Calculated properties

## diamond cubic Si in #227, defect pair of a substitutional Zn dopant and interstitial Co (Zn_Si–Co_i), charge 0, spin 1/2, about Cs symmetry, nucleus: Si with 3 Si at 2.33 to 2.35 Å, 1 Co at 2.59 Å and 1 Zn at 2.60 Å, 2.59 Å from the atom with the most spin
HSE06 hybrid DFT results
remark: the ground state is unsure; may be spin-contaminated; the isotropic part lacks core polarization
²⁹Si principal hyperfine coupling constant (smallest in magnitude): 33.5 MHz
median-magnitude eigenvalue of A(²⁹Si): 35.1 MHz
largest-magnitude principal component of A(²⁹Si): 129 MHz

## 4H-SiC in P63mc, Ti on Si's site next to interstitial O, 4H polytype, charge +1, spin 1/2, on the quasi-cubic site of Si, about Cs symmetry, nucleus: Si with 4 C at 1.84 to 1.88 Å, 1.84 Å from the atom with the most spin, mean of 2 alike
HSE06 hybrid DFT results
remark: the isotropic part lacks core polarization
²⁹Si principal hyperfine coupling constant (smallest in magnitude): 22.3 MHz
median-magnitude eigenvalue of A(²⁹Si): 23.6 MHz
largest-magnitude principal component of A(²⁹Si): 25.0 MHz